First-principles data

Crystal, Symmetry, System, Method, Result, experiment
CuAl2SiO6, "P-6m2, #187", under 3 GPa pressure, PBE, a 3.050 Å; c lattice constant 12.76 Å; theoretical density 3.904 g/cm3; ⟨d_NN⟩ 1.781 Å; average distance from the Cu site to its 3 nearest neighbors 1.761 Å, -
B1 hafnium mononitride, -, -, r2SCAN+rVV10, formation energy per atom -2.1 eV/atom, formation enthalpy = -88.24 kcal/mol (cubic)